First-principles data

At the AM05 level, orthorhombic Zr<sub>2</sub>RhP (Amm2) (on the lattice of Zr2NiP) shows a near-Fermi-level density of states (DOS, window half-width ≈ 0.2 eV) of 0.833 states/eV per atom and a Fermi-surface average of v<sub>F</sub> of 3.205 10⁵ m/s.
At the BEEF-vdW level, rhombohedral Cu<sub>2</sub>In (R3m) (remark: doubtful) shows a near-Fermi-level density of states (DOS, window half-width ≈ 0.2 eV) of 0.370 states/eV per atom and a Fermi-surface average of v<sub>F</sub> of 8.876 10⁵ m/s.
At the PBEsol level, monoclinic PtCd<sub>3</sub> (C2/m) shows a near-Fermi-level density of states (DOS, window half-width ≈ 0.2 eV) of 0.352 states/eV per atom and a Fermi-surface average of v<sub>F</sub> of 8.841 10⁵ m/s.
At the revTPSS level, orthorhombic HfZrCo<sub>2</sub>Zn (Imm2) (+2.25% uniaxial strain along [010]) shows a near-Fermi-level density of states (DOS, window half-width ≈ 0.2 eV) of 0.912 states/eV per atom.
According to optB88-vdW, orthorhombic NbTiSi<sub>2</sub> (Amm2) has a near-Fermi-level density of states (DOS, window half-width ≈ 0.2 eV) of 0.644 states/eV per atom and a Fermi-surface average of v<sub>F</sub> of 3.640 10⁵ m/s.
According to vdW-DF-cx, hexagonal W<sub>6</sub>Ge<sub>2</sub>P (P-62m) has a near-Fermi-level density of states (DOS, window half-width ≈ 0.2 eV) of 0.774 states/eV per atom.
At the WC level, tetragonal Y<sub>4</sub>CNO<sub>2</sub> (I4/mmm) (on the lattice of Sc4CNO2) shows a near-Fermi-level density of states (DOS, window half-width ≈ 0.2 eV) of 0.187 states/eV per atom.
According to r²SCAN, tetragonal Co<sub>2</sub>CuAl (I4/mmm) has a near-Fermi-level density of states (DOS, window half-width ≈ 0.2 eV) of 0.449 states/eV per atom, a Fermi-surface average of v<sub>F</sub> of 4.882 10⁵ m/s, a spin polarisation near the Fermi level of -22.97 % and a largest atomic spin magnetic moment of 1.545 μB.